Relaxed structures from a DFT study of an N vacancy near the interface of pseudomorphic Al0.5Ga0.5N on GaN(0001)

They can include metastable forms and reference structures, such as a clean host or a free molecule. Learned potentials proposed many of the starting structures, and made any amorphous part.

A periodic cell (Al40Ga120N159, charge -1), relaxed in r2SCAN:
319
Lattice="12.7344 0 0 0 11.0283 0 0 0 25.6158" pbc="T T T"
N 4.797 10.145 0.648
N 3.182 1.863 0.67
N 6.374 1.869 0.722
N 9.549 1.856 0.684
N 12.73 1.869 0.722
N 1.592 4.63 0.692
N 4.774 4.632 0.738
N 7.959 4.618 0.689
N 11.142 4.62 0.735
N 0.007 7.365 0.69
N 3.185 7.391 0.713
N 6.356 7.366 0.69
N 9.552 7.368 0.74
N 1.571 10.146 0.692
N 7.962 10.127 0.728
N 11.138 10.125 0.681
Ga 4.773 0.944 1.33
Ga 11.138 0.934 1.344
Ga 1.593 0.951 1.341
Ga 3.177 3.697 1.347
Ga 9.545 3.693 1.35
Ga 6.36 9.203 1.342
Ga 12.73 9.203 1.341
Ga 3.189 9.251 1.288
Ga 7.962 0.94 1.356
Ga 0.008 3.708 1.36
Ga 6.369 3.708 1.359
Ga 1.609 6.47 1.38
Ga 4.757 6.476 1.391
Ga 7.945 6.452 1.362
Ga 11.155 6.459 1.374
Ga 9.556 9.21 1.361
N 3.186 9.341 3.184
N 7.959 0.932 3.307
N 11.141 0.93 3.3
N 1.581 0.97 3.286
N 4.785 0.968 3.279
N 0.004 3.71 3.306
N 3.181 3.696 3.295
N 6.365 3.711 3.306
N 9.548 3.69 3.306
N 1.645 6.485 3.342
N 4.722 6.487 3.348
N 7.941 6.455 3.321
N 11.159 6.457 3.329
N 6.364 9.197 3.295
N 9.552 9.202 3.31
N 12.733 9.197 3.294
Ga 9.551 1.847 3.944
Ga 3.184 1.86 3.931
Ga 6.369 1.868 3.939
Ga 12.73 1.867 3.939
Ga 4.76 4.629 3.949
Ga 7.956 4.613 3.95
Ga 11.144 4.612 3.946
Ga 7.953 10.113 3.939
Ga 11.148 10.114 3.943
Ga 1.581 10.157 3.901
Ga 4.786 10.159 3.905
Ga 1.605 4.63 3.953
Ga 0.043 7.361 3.982
Ga 6.326 7.361 3.982
Ga 9.55 7.361 3.952
Ga 3.185 7.576 4.06
N 3.183 1.808 5.884
N 6.381 1.825 5.893
N 9.55 1.822 5.899
N 12.719 1.822 5.893
N 1.578 4.516 5.893
N 4.785 4.518 5.89
N 7.959 4.587 5.903
N 11.14 4.586 5.901
N 0.123 7.299 5.937
N 6.242 7.299 5.937
N 9.549 7.326 5.909
N 1.564 10.133 5.856
N 4.803 10.136 5.858
N 7.952 10.075 5.896
N 11.147 10.075 5.898
Ga 3.184 9.079 6.249
Ga 1.588 0.906 6.518
Ga 4.778 0.909 6.519
Ga 7.956 0.891 6.523
Ga 11.143 0.891 6.523
Ga 3.182 3.634 6.525
Ga 6.374 3.657 6.532
Ga 9.55 3.669 6.531
Ga 12.724 3.655 6.533
Ga 7.906 6.425 6.533
Ga 11.194 6.424 6.532
Ga 0.03 9.153 6.517
Ga 6.336 9.154 6.517
Ga 9.549 9.166 6.529
Ga 1.85 6.33 6.609
Ga 4.512 6.332 6.606
N 3.182 9.116 8.355
N 1.592 0.89 8.481
N 4.772 0.89 8.479
N 7.959 0.894 8.486
N 11.139 0.894 8.483
N 3.182 3.644 8.493
N 6.368 3.645 8.496
N 12.729 3.644 8.497
N 9.549 3.656 8.49
N 7.958 6.412 8.49
N 11.14 6.411 8.492
N 6.368 9.164 8.479
N 9.549 9.169 8.491
N 12.731 9.164 8.479
N 1.57 6.39 8.57
N 4.792 6.391 8.571
Ga -0.001 1.805 9.115
Ga 3.183 1.808 9.111
Ga 6.363 1.805 9.115
Ga 9.55 1.817 9.111
Ga 1.589 4.555 9.14
Ga 4.774 4.555 9.142
Ga 7.956 4.575 9.118
Ga 11.142 4.574 9.12
Ga 3.18 7.32 9.118
Ga 6.369 7.329 9.12
Ga 9.548 7.328 9.111
Ga 12.731 7.329 9.121
Ga 1.617 10.058 9.058
Ga 4.748 10.059 9.056
Ga 7.951 10.084 9.112
Ga 11.147 10.085 9.109
N 1.597 10.081 11.045
N 4.767 10.084 11.04
N 3.184 1.815 11.073
N 6.363 1.813 11.079
N 9.551 1.821 11.073
N 12.73 1.813 11.079
N 1.593 4.565 11.098
N 4.771 4.562 11.103
N 7.959 4.577 11.079
N 11.139 4.575 11.085
N 3.179 7.336 11.091
N 6.374 7.338 11.086
N 9.547 7.331 11.079
N 12.728 7.338 11.087
N 7.954 10.089 11.077
N 11.143 10.092 11.072
Ga 1.593 0.889 11.688
Ga 4.77 0.887 11.698
Ga 7.959 0.9 11.7
Ga 11.138 0.898 11.71
Ga 3.18 3.646 11.725
Ga 6.369 3.652 11.708
Ga 9.547 3.657 11.713
Ga 12.732 3.652 11.709
Ga 1.587 6.413 11.707
Ga 4.776 6.415 11.696
Ga 7.956 6.415 11.716
Ga 11.141 6.417 11.706
Ga 0.003 9.174 11.702
Ga 3.183 9.172 11.698
Ga 6.356 9.174 11.701
Ga 9.55 9.172 11.698
N 1.622 0.921 13.651
N 4.743 0.885 13.675
N 7.99 0.925 13.658
N 11.109 0.888 13.682
N 3.151 3.641 13.693
N 9.518 3.645 13.684
N 0.028 3.679 13.665
N 6.4 3.679 13.665
N 1.559 6.402 13.684
N 4.806 6.438 13.659
N 7.928 6.402 13.687
N 11.171 6.439 13.664
N 3.214 9.199 13.658
N 6.332 9.163 13.678
N 9.581 9.196 13.657
N 12.704 9.163 13.678
Ga 0.001 1.824 14.27
Al 3.183 1.821 14.258
Ga 6.366 1.824 14.27
Al 9.55 1.827 14.26
Al 1.59 4.583 14.26
Ga 4.776 4.584 14.272
Al 7.959 4.583 14.263
Ga 11.141 4.584 14.275
Al 0 7.342 14.256
Ga 3.183 7.341 14.267
Al 6.365 7.342 14.256
Ga 9.55 7.342 14.273
Ga 1.592 10.098 14.271
Al 4.774 10.098 14.259
Ga 7.958 10.098 14.268
Al 11.142 10.098 14.257
N 0.029 1.849 16.233
N 3.149 1.811 16.157
N 6.395 1.849 16.233
N 9.517 1.814 16.158
N 1.557 4.57 16.159
N 4.804 4.607 16.234
N 7.926 4.57 16.16
N 11.17 4.607 16.236
N 6.333 7.329 16.156
N 12.7 7.329 16.156
N 3.212 7.365 16.231
N 9.579 7.365 16.235
N 1.62 10.121 16.233
N 4.742 10.085 16.157
N 7.987 10.121 16.232
N 11.108 10.085 16.156
Al 1.595 0.916 16.797
Ga 4.766 0.909 16.8
Al 7.962 0.917 16.796
Ga 11.134 0.909 16.8
Al 0.003 3.674 16.796
Ga 3.175 3.666 16.797
Al 6.37 3.674 16.796
Ga 9.542 3.667 16.803
Ga 1.583 6.425 16.798
Al 4.779 6.432 16.794
Ga 7.95 6.424 16.8
Al 11.146 6.432 16.796
Al 3.187 9.188 16.795
Ga 6.359 9.181 16.799
Al 9.554 9.189 16.796
Ga 12.725 9.181 16.799
N 1.625 0.942 18.691
N 7.993 0.941 18.69
N 0.033 3.699 18.691
N 6.402 3.699 18.691
N 4.81 6.456 18.689
N 11.176 6.455 18.691
N 3.218 9.213 18.69
N 9.585 9.212 18.69
N 4.743 0.903 18.761
N 11.109 0.902 18.761
N 3.15 3.66 18.758
N 9.517 3.66 18.763
N 1.558 6.417 18.759
N 7.926 6.416 18.761
N 6.335 9.174 18.76
N 12.7 9.174 18.76
Ga 0.005 1.846 19.331
Al 3.178 1.84 19.328
Ga 6.375 1.846 19.331
Al 9.545 1.838 19.332
Al 1.586 4.595 19.329
Ga 4.782 4.602 19.331
Al 7.954 4.596 19.333
Ga 11.149 4.603 19.334
Ga 3.19 7.359 19.33
Al 6.362 7.352 19.329
Ga 9.557 7.359 19.333
Al 12.728 7.352 19.33
Ga 1.598 10.116 19.33
Al 4.77 10.11 19.329
Ga 7.966 10.116 19.332
Al 11.136 10.109 19.331
N 3.147 1.83 21.218
N 9.514 1.827 21.223
N 1.555 4.584 21.221
N 7.923 4.584 21.224
N 6.332 7.339 21.22
N 12.696 7.339 21.22
N 4.74 10.098 21.22
N 11.104 10.098 21.221
N 0.028 1.868 21.291
N 6.4 1.868 21.291
N 4.806 4.623 21.291
N 11.172 4.623 21.295
N 3.214 7.38 21.29
N 9.581 7.379 21.294
N 1.62 10.138 21.29
N 7.991 10.137 21.291
Al 1.595 0.935 21.859
Ga 4.766 0.927 21.858
Al 7.963 0.932 21.866
Ga 11.132 0.923 21.866
Al 0.004 3.691 21.869
Ga 3.174 3.684 21.867
Al 6.37 3.691 21.869
Ga 9.541 3.681 21.869
Ga 1.581 6.438 21.864
Al 4.78 6.446 21.864
Ga 7.949 6.438 21.87
Al 11.146 6.446 21.87
Al 3.187 9.204 21.861
Ga 6.36 9.192 21.861
Al 9.554 9.202 21.868
Ga 12.722 9.192 21.862
N 1.626 0.964 23.748
N 4.742 0.923 23.81
N 11.107 0.914 23.821
N 7.995 0.955 23.758
N 0.036 3.718 23.762
N 3.148 3.679 23.823
N 6.402 3.718 23.761
N 9.515 3.672 23.826
N 1.556 6.431 23.818
N 7.923 6.429 23.827
N 4.811 6.471 23.755
N 11.178 6.47 23.764
N 3.219 9.232 23.751
N 6.337 9.182 23.815
N 9.586 9.223 23.761
N 12.694 9.181 23.815
Ga 0.003 1.861 24.393
Al 3.18 1.858 24.394
Ga 6.373 1.861 24.393
Al 9.547 1.852 24.405
Al 1.589 4.617 24.411
Ga 4.779 4.622 24.404
Al 7.955 4.612 24.409
Ga 11.147 4.616 24.402
Al -0.001 7.364 24.409
Ga 3.188 7.373 24.389
Al 6.36 7.364 24.409
Ga 9.555 7.369 24.405
Ga 1.587 10.135 24.373
Al 4.78 10.13 24.382
Ga 7.964 10.126 24.396
Al 11.138 10.121 24.403

A periodic cell (Al40Ga120N159, net moment 1 μB), relaxed in r2SCAN:
319
Lattice="12.7344 0 0 0 11.0283 0 0 0 25.6158" pbc="T T T"
N 0.012 1.836 0.733
N 3.189 1.828 0.685
N 6.374 1.824 0.728
N 9.557 1.831 0.683
N 1.601 4.596 0.689
N 4.788 4.575 0.713
N 7.967 4.586 0.678
N 11.157 4.59 0.731
N 0.018 7.344 0.691
N 3.204 7.342 0.723
N 6.388 7.35 0.667
N 9.569 7.348 0.726
N 1.608 10.098 0.739
N 4.774 10.095 0.689
N 7.968 10.104 0.727
N 11.149 10.105 0.684
Ga 4.774 0.903 1.345
Ga 11.146 0.913 1.341
Ga 3.186 3.665 1.338
Ga 6.384 3.665 1.343
Ga 9.556 3.668 1.338
Ga 4.808 6.419 1.31
Ga 7.97 6.423 1.331
Ga 0.001 9.183 1.342
Ga 6.369 9.181 1.336
Ga 1.605 0.914 1.355
Ga 7.972 0.914 1.351
Ga 0.019 3.678 1.359
Ga 1.611 6.43 1.353
Ga 11.163 6.431 1.352
Ga 3.198 9.17 1.367
Ga 9.564 9.188 1.351
N 4.846 6.391 3.244
N 1.599 0.909 3.308
N 4.771 0.896 3.308
N 7.968 0.911 3.305
N 11.149 0.921 3.301
N 0.022 3.684 3.316
N 3.185 3.668 3.297
N 6.387 3.651 3.297
N 9.562 3.671 3.297
N 1.632 6.447 3.328
N 7.984 6.422 3.289
N 11.165 6.433 3.305
N 3.188 9.144 3.339
N 6.365 9.184 3.296
N 9.557 9.188 3.305
N 12.733 9.189 3.298
Ga 0.009 1.841 3.938
Ga 3.185 1.832 3.94
Ga 6.368 1.817 3.935
Ga 9.555 1.836 3.937
Ga 4.794 4.568 3.912
Ga 7.969 4.586 3.93
Ga 11.153 4.595 3.935
Ga 6.397 7.344 3.915
Ga 9.567 7.348 3.933
Ga 0.019 7.357 3.941
Ga 1.593 10.096 3.939
Ga 7.958 10.102 3.933
Ga 11.145 10.112 3.938
Ga 1.611 4.611 3.958
Ga 3.285 7.288 3.978
Ga 4.766 10.085 3.957
N 3.171 1.849 5.896
N 6.343 1.814 5.893
N 9.539 1.842 5.893
N -0.001 1.873 5.896
N 4.778 4.578 5.869
N 7.954 4.588 5.887
N 11.14 4.604 5.893
N 1.615 4.689 5.916
N 6.372 7.354 5.871
N 9.541 7.355 5.89
N 12.707 7.376 5.891
N 4.699 10.047 5.916
N 1.553 10.132 5.89
N 7.933 10.107 5.891
N 11.12 10.128 5.894
Ga 4.723 6.456 6.393
Ga 1.58 0.936 6.532
Ga 4.742 0.891 6.528
Ga 7.947 0.916 6.527
Ga 11.138 0.94 6.527
Ga 0.014 3.722 6.531
Ga 3.178 3.695 6.524
Ga 6.362 3.664 6.521
Ga 9.549 3.679 6.525
Ga 7.951 6.427 6.521
Ga 11.132 6.439 6.53
Ga 6.338 9.185 6.523
Ga 9.531 9.195 6.524
Ga 12.705 9.209 6.531
Ga 1.622 6.581 6.567
Ga 3.065 9.102 6.571
N 4.734 6.454 8.403
N 1.578 0.928 8.489
N 4.762 0.923 8.482
N 7.947 0.924 8.484
N 11.132 0.929 8.483
N 3.171 3.681 8.479
N 6.354 3.683 8.477
N 9.541 3.683 8.481
N 12.725 3.687 8.487
N 1.571 6.441 8.521
N 7.941 6.437 8.475
N 11.127 6.441 8.488
N 3.165 9.206 8.527
N 6.352 9.197 8.477
N 9.535 9.196 8.483
N 12.716 9.201 8.488
Ga 3.174 1.845 9.117
Ga 6.352 1.844 9.114
Ga 9.54 1.845 9.116
Ga 12.721 1.849 9.119
Ga 1.583 4.6 9.12
Ga 4.758 4.616 9.086
Ga 7.948 4.6 9.111
Ga 11.131 4.603 9.121
Ga 3.167 7.36 9.13
Ga 6.338 7.354 9.083
Ga 9.53 7.358 9.117
Ga 12.713 7.366 9.13
Ga 1.567 10.122 9.134
Ga 4.766 10.118 9.12
Ga 7.942 10.112 9.116
Ga 11.126 10.12 9.118
N 6.351 7.354 11.049
N 3.177 1.845 11.072
N 6.354 1.843 11.073
N 9.542 1.844 11.071
N 12.721 1.843 11.078
N 1.584 4.599 11.077
N 4.763 4.606 11.054
N 7.951 4.601 11.066
N 11.13 4.599 11.079
N 3.173 7.354 11.085
N 9.535 7.356 11.075
N 12.722 7.361 11.082
N 1.575 10.116 11.089
N 4.769 10.117 11.076
N 7.944 10.111 11.075
N 11.131 10.117 11.073
Ga 1.583 0.929 11.709
Ga 4.765 0.923 11.716
Ga 7.949 0.924 11.702
Ga 11.13 0.924 11.716
Ga 3.176 3.683 11.71
Ga 6.356 3.685 11.694
Ga 9.538 3.68 11.714
Ga 12.726 3.682 11.707
Ga 1.579 6.436 11.716
Ga 4.768 6.438 11.705
Ga 7.941 6.437 11.705
Ga 11.129 6.439 11.708
Ga 3.175 9.197 11.705
Ga 6.354 9.188 11.709
Ga 9.54 9.196 11.704
Ga 12.718 9.197 11.723
N 1.617 0.943 13.661
N 4.738 0.904 13.682
N 7.983 0.94 13.656
N 11.104 0.904 13.683
N 0.024 3.698 13.66
N 3.148 3.662 13.678
N 6.39 3.698 13.65
N 9.512 3.661 13.681
N 1.553 6.418 13.683
N 7.918 6.419 13.675
N 4.801 6.454 13.657
N 11.165 6.454 13.66
N 3.208 9.212 13.659
N 6.329 9.172 13.678
N 9.575 9.212 13.658
N 12.695 9.176 13.687
Al 3.179 1.842 14.263
Ga 6.362 1.843 14.273
Al 9.544 1.841 14.262
Ga 12.729 1.842 14.277
Al 1.587 4.598 14.262
Ga 4.771 4.598 14.275
Al 7.951 4.598 14.259
Ga 11.136 4.598 14.276
Ga 3.178 7.356 14.275
Al 6.361 7.354 14.263
Ga 9.543 7.356 14.274
Al 12.727 7.355 14.265
Ga 1.587 10.114 14.277
Al 4.77 10.111 14.261
Ga 7.952 10.112 14.273
Al 11.135 10.113 14.265
N 3.147 1.82 16.159
N 9.514 1.82 16.158
N 0.026 1.856 16.236
N 6.394 1.857 16.232
N 1.556 4.577 16.159
N 4.802 4.613 16.234
N 7.922 4.577 16.156
N 11.169 4.613 16.235
N 6.331 7.334 16.158
N 12.698 7.334 16.16
N 3.21 7.37 16.234
N 9.576 7.37 16.233
N 1.618 10.128 16.235
N 4.74 10.091 16.157
N 7.985 10.127 16.233
N 11.105 10.091 16.16
Al 1.593 0.923 16.8
Ga 4.765 0.915 16.802
Al 7.96 0.922 16.798
Ga 11.131 0.915 16.805
Al 0.002 3.679 16.8
Ga 3.173 3.672 16.804
Al 6.369 3.679 16.799
Ga 9.539 3.672 16.803
Ga 1.581 6.429 16.804
Al 4.777 6.436 16.799
Ga 7.948 6.429 16.803
Al 11.143 6.436 16.799
Al 3.185 9.194 16.799
Ga 6.356 9.186 16.803
Al 9.551 9.193 16.799
Ga 12.723 9.187 16.804
N 1.627 0.938 18.694
N 7.994 0.938 18.692
N 0.035 3.695 18.694
N 6.403 3.695 18.693
N 4.811 6.452 18.693
N 11.178 6.452 18.694
N 3.218 9.209 18.693
N 9.586 9.21 18.694
N 4.743 0.899 18.762
N 11.111 0.899 18.765
N 3.152 3.656 18.764
N 9.519 3.656 18.763
N 1.56 6.413 18.764
N 7.927 6.413 18.763
N 6.335 9.17 18.763
N 12.702 9.171 18.764
Ga 0.008 1.841 19.335
Al 3.179 1.833 19.333
Ga 6.375 1.84 19.333
Al 9.547 1.834 19.333
Al 1.588 4.591 19.333
Ga 4.783 4.598 19.334
Al 7.955 4.59 19.332
Ga 11.151 4.598 19.334
Al 6.364 7.348 19.332
Al 12.731 7.348 19.333
Ga 3.192 7.355 19.334
Ga 9.559 7.355 19.334
Ga 1.599 10.112 19.335
Al 4.771 10.105 19.332
Ga 7.967 10.112 19.333
Al 11.139 10.105 19.334
N 3.151 1.813 21.226
N 9.519 1.814 21.225
N 1.559 4.571 21.225
N 7.928 4.57 21.224
N 6.336 7.329 21.225
N 12.703 7.329 21.226
N 4.742 10.085 21.224
N 11.112 10.086 21.227
N 0.035 1.853 21.297
N 6.402 1.851 21.294
N 4.81 4.609 21.295
N 11.178 4.61 21.296
N 3.219 7.367 21.295
N 9.588 7.367 21.295
N 1.626 10.124 21.297
N 7.994 10.124 21.295
Al 1.6 0.917 21.869
Ga 4.769 0.909 21.866
Al 7.968 0.918 21.866
Ga 11.138 0.911 21.866
Al 0.009 3.676 21.868
Ga 3.177 3.666 21.864
Al 6.377 3.673 21.863
Ga 9.547 3.667 21.865
Ga 1.587 6.424 21.865
Al 4.784 6.432 21.864
Ga 7.956 6.424 21.861
Al 11.153 6.433 21.867
Al 3.192 9.189 21.866
Ga 6.362 9.183 21.863
Al 9.56 9.19 21.866
Ga 12.73 9.181 21.868
N 1.633 0.932 23.765
N 4.746 0.892 23.825
N 8.002 0.935 23.76
N 11.116 0.895 23.826
N 3.153 3.649 23.823
N 0.044 3.693 23.764
N 6.413 3.688 23.757
N 9.526 3.651 23.823
N 1.565 6.408 23.824
N 4.821 6.447 23.759
N 7.936 6.407 23.819
N 11.189 6.45 23.763
N 3.225 9.205 23.761
N 6.338 9.168 23.821
N 9.594 9.207 23.761
N 12.708 9.165 23.829
Ga 0.012 1.837 24.395
Al 3.187 1.829 24.402
Ga 6.378 1.832 24.391
Al 9.555 1.831 24.4
Al 1.597 4.59 24.403
Ga 4.788 4.586 24.381
Al 7.965 4.587 24.396
Ga 11.156 4.593 24.394
Al 0.008 7.345 24.405
Ga 3.197 7.349 24.387
Al 6.377 7.347 24.389
Ga 9.566 7.351 24.39
Ga 1.606 10.105 24.399
Al 4.777 10.1 24.403
Ga 7.971 10.107 24.391
Al 11.147 10.103 24.401

A periodic cell (Al40Ga120N159, net moment 1 μB), relaxed in r2SCAN:
319
Lattice="12.7344 0 0 0 11.0283 0 0 0 25.6158" pbc="T T T"
N 3.172 1.828 0.685
N 6.357 1.837 0.733
N 9.539 1.832 0.682
N 12.729 1.824 0.728
N 1.578 4.572 0.668
N 4.764 4.598 0.735
N 7.943 4.589 0.685
N 11.133 4.588 0.723
N 3.165 7.342 0.723
N 6.344 7.344 0.691
N 9.535 7.349 0.726
N 12.708 7.35 0.667
N 1.591 10.098 0.735
N 4.757 10.096 0.693
N 7.95 10.107 0.729
N 11.131 10.102 0.681
Ga 4.76 0.908 1.343
Ga 11.127 0.908 1.338
Ga 3.169 3.665 1.338
Ga 9.533 3.668 1.337
Ga 12.726 3.665 1.344
Ga 1.557 6.413 1.298
Ga 7.937 6.425 1.34
Ga 11.13 6.429 1.343
Ga 6.353 9.183 1.342
Ga 12.72 9.181 1.336
Ga 1.591 0.909 1.357
Ga 7.954 0.92 1.353
Ga 6.357 3.678 1.359
Ga 4.754 6.437 1.365
Ga 3.178 9.17 1.367
Ga 9.546 9.188 1.35
N 1.519 6.389 3.237
N 1.593 0.898 3.316
N 4.765 0.907 3.3
N 7.95 0.923 3.308
N 11.131 0.909 3.297
N 3.175 3.668 3.297
N 6.347 3.684 3.316
N 9.533 3.671 3.296
N 12.716 3.651 3.298
N 4.733 6.448 3.335
N 7.934 6.431 3.298
N 11.115 6.424 3.296
N 3.179 9.144 3.339
N 6.362 9.189 3.298
N 9.545 9.188 3.305
N 12.729 9.184 3.296
Ga 3.181 1.832 3.94
Ga 6.354 1.841 3.938
Ga 9.546 1.836 3.937
Ga 12.729 1.817 3.935
Ga 1.571 4.569 3.917
Ga 7.947 4.596 3.939
Ga 11.13 4.585 3.927
Ga 9.531 7.348 3.933
Ga 12.704 7.344 3.915
Ga 6.348 7.357 3.941
Ga 4.771 10.097 3.943
Ga 7.954 10.111 3.935
Ga 11.14 10.103 3.936
Ga 4.754 4.609 3.954
Ga 3.079 7.287 3.975
Ga 1.598 10.084 3.953
N 0.019 1.814 5.893
N 3.194 1.849 5.896
N 9.559 1.842 5.893
N 6.364 1.874 5.896
N 1.587 4.579 5.872
N 7.959 4.605 5.895
N 11.145 4.588 5.885
N 4.749 4.687 5.914
N 6.39 7.376 5.891
N 9.557 7.355 5.891
N 12.729 7.354 5.871
N 1.663 10.048 5.914
N 4.81 10.133 5.893
N 7.978 10.128 5.893
N 11.165 10.108 5.892
Ga 1.644 6.457 6.394
Ga 1.621 0.891 6.528
Ga 4.784 0.937 6.532
Ga 7.96 0.939 6.527
Ga 11.151 0.916 6.527
Ga 0.002 3.664 6.521
Ga 3.187 3.695 6.524
Ga 6.35 3.722 6.531
Ga 9.55 3.679 6.525
Ga 7.967 6.44 6.53
Ga 11.149 6.426 6.521
Ga 0.026 9.185 6.523
Ga 6.393 9.209 6.531
Ga 9.566 9.195 6.525
Ga 4.743 6.576 6.566
Ga 3.296 9.105 6.572
N 1.63 6.455 8.4
N 1.601 0.923 8.484
N 4.785 0.929 8.487
N 7.966 0.929 8.485
N 11.151 0.925 8.482
N 0.009 3.683 8.477
N 3.193 3.682 8.479
N 6.372 3.688 8.487
N 9.557 3.683 8.481
N 4.791 6.441 8.522
N 7.971 6.442 8.485
N 11.157 6.437 8.477
N 0.012 9.197 8.477
N 3.198 9.206 8.527
N 6.382 9.201 8.488
N 9.562 9.197 8.483
Ga 0.009 1.844 9.114
Ga 3.191 1.846 9.117
Ga 6.375 1.849 9.119
Ga 9.56 1.846 9.116
Ga 1.605 4.617 9.084
Ga 4.781 4.6 9.123
Ga 7.967 4.604 9.118
Ga 11.15 4.599 9.114
Ga 0.028 7.354 9.084
Ga 3.194 7.361 9.13
Ga 6.387 7.366 9.129
Ga 9.565 7.358 9.116
Ga 1.597 10.117 9.123
Ga 4.796 10.124 9.132
Ga 7.972 10.119 9.12
Ga 11.155 10.114 9.114
N 1.6 4.609 11.049
N 0.017 7.355 11.049
N 0.005 1.843 11.073
N 3.191 1.846 11.072
N 6.372 1.844 11.078
N 9.56 1.845 11.071
N 4.779 4.598 11.082
N 7.968 4.602 11.073
N 11.146 4.598 11.072
N 3.185 7.355 11.085
N 6.38 7.362 11.082
N 9.559 7.356 11.075
N 1.594 10.115 11.082
N 4.789 10.119 11.084
N 7.966 10.115 11.079
N 11.154 10.115 11.07
Ga 1.598 0.926 11.705
Ga 4.78 0.928 11.719
Ga 7.967 0.927 11.706
Ga 11.149 0.923 11.713
Ga 0.011 3.685 11.694
Ga 3.183 3.684 11.71
Ga 6.375 3.683 11.707
Ga 9.556 3.68 11.714
Ga 1.595 6.436 11.715
Ga 4.784 6.439 11.706
Ga 7.968 6.437 11.718
Ga 11.157 6.44 11.695
Ga 0.006 9.189 11.709
Ga 3.191 9.198 11.705
Ga 6.376 9.197 11.723
Ga 9.561 9.197 11.704
N 1.627 0.941 13.659
N 4.748 0.907 13.685
N 7.995 0.942 13.659
N 11.116 0.904 13.68
N 0.037 3.699 13.651
N 3.154 3.663 13.678
N 6.403 3.699 13.66
N 9.524 3.662 13.681
N 1.564 6.418 13.681
N 7.934 6.419 13.684
N 4.812 6.456 13.66
N 11.181 6.456 13.651
N 3.22 9.213 13.659
N 6.342 9.177 13.688
N 9.587 9.212 13.658
N 12.707 9.173 13.678
Ga 0.005 1.844 14.273
Al 3.186 1.843 14.263
Ga 6.373 1.843 14.277
Al 9.556 1.842 14.263
Al 1.595 4.599 14.263
Ga 4.779 4.599 14.274
Al 7.964 4.599 14.264
Ga 11.149 4.6 14.271
Al 0.004 7.355 14.263
Ga 3.189 7.357 14.275
Al 6.372 7.356 14.265
Ga 9.558 7.356 14.274
Ga 1.596 10.113 14.273
Al 4.779 10.114 14.265
Ga 7.966 10.114 14.277
Al 11.148 10.112 14.261
N 3.151 1.821 16.159
N 9.519 1.821 16.159
N 0.03 1.858 16.232
N 6.398 1.857 16.236
N 1.559 4.577 16.158
N 4.805 4.614 16.234
N 7.927 4.577 16.16
N 11.174 4.614 16.231
N 6.335 7.334 16.16
N 12.702 7.334 16.158
N 3.214 7.371 16.234
N 9.582 7.371 16.233
N 1.622 10.128 16.233
N 4.743 10.092 16.16
N 7.99 10.128 16.236
N 11.111 10.092 16.157
Al 1.596 0.923 16.798
Ga 4.768 0.916 16.805
Al 7.964 0.923 16.8
Ga 11.135 0.916 16.803
Al 0.004 3.68 16.799
Ga 3.176 3.673 16.804
Al 6.372 3.68 16.8
Ga 9.544 3.673 16.803
Ga 1.584 6.43 16.804
Al 4.78 6.437 16.799
Ga 7.952 6.43 16.804
Al 11.148 6.437 16.799
Al 3.188 9.194 16.799
Ga 6.36 9.187 16.804
Al 9.556 9.194 16.799
Ga 12.727 9.187 16.803
N 1.625 0.939 18.692
N 7.991 0.939 18.695
N 0.032 3.696 18.693
N 6.399 3.696 18.694
N 4.808 6.453 18.694
N 11.175 6.453 18.693
N 3.216 9.21 18.693
N 9.583 9.21 18.693
N 4.741 0.9 18.764
N 11.108 0.9 18.763
N 3.149 3.657 18.764
N 9.516 3.657 18.763
N 1.557 6.414 18.764
N 7.924 6.414 18.764
N 6.333 9.171 18.764
N 12.7 9.171 18.763
Ga 0.005 1.841 19.333
Al 3.176 1.834 19.333
Ga 6.372 1.842 19.335
Al 9.543 1.835 19.333
Al 1.584 4.591 19.333
Ga 4.78 4.599 19.334
Al 7.951 4.592 19.333
Ga 11.147 4.598 19.333
Al 6.36 7.349 19.333
Al 12.727 7.349 19.332
Ga 3.188 7.356 19.334
Ga 9.555 7.356 19.334
Ga 1.597 10.113 19.333
Al 4.768 10.106 19.334
Ga 7.963 10.113 19.335
Al 11.135 10.106 19.332
N 3.143 1.813 21.226
N 9.509 1.815 21.225
N 1.551 4.57 21.225
N 7.917 4.572 21.226
N 6.325 7.33 21.226
N 12.692 7.329 21.225
N 4.735 10.086 21.226
N 11.101 10.086 21.224
N 0.026 1.852 21.294
N 6.392 1.854 21.297
N 4.801 4.611 21.295
N 11.167 4.61 21.294
N 3.209 7.367 21.295
N 9.575 7.368 21.295
N 1.618 10.125 21.294
N 7.984 10.125 21.297
Al 1.591 0.918 21.866
Ga 4.761 0.91 21.868
Al 7.957 0.919 21.867
Ga 11.127 0.911 21.864
Ga 3.171 3.667 21.864
Al 6.365 3.676 21.868
Ga 9.535 3.668 21.865
Al 12.732 3.674 21.863
Ga 1.576 6.425 21.863
Al 4.774 6.433 21.866
Ga 7.942 6.426 21.866
Al 11.139 6.432 21.863
Al 3.182 9.19 21.866
Ga 6.352 9.182 21.868
Al 9.549 9.19 21.866
Ga 12.72 9.184 21.863
N 1.621 0.933 23.762
N 4.734 0.892 23.828
N 7.986 0.936 23.762
N 11.099 0.895 23.823
N 3.144 3.649 23.822
N 0.025 3.688 23.756
N 6.393 3.693 23.763
N 9.505 3.652 23.824
N 1.546 6.407 23.822
N 4.802 6.449 23.761
N 7.912 6.409 23.826
N 11.165 6.448 23.756
N 3.212 9.206 23.761
N 6.323 9.165 23.829
N 9.578 9.207 23.761
N 12.693 9.169 23.821
Al 3.173 1.83 24.402
Ga 6.363 1.838 24.395
Al 9.539 1.832 24.4
Ga 12.732 1.833 24.391
Al 1.579 4.582 24.39
Ga 4.771 4.596 24.395
Al 7.945 4.589 24.402
Ga 11.138 4.592 24.388
Ga 3.179 7.35 24.387
Al 6.351 7.345 24.405
Al 12.717 7.348 24.389
Ga 9.544 7.351 24.39
Ga 1.591 10.105 24.395
Al 4.762 10.101 24.406
Ga 7.955 10.109 24.393
Al 11.131 10.103 24.399
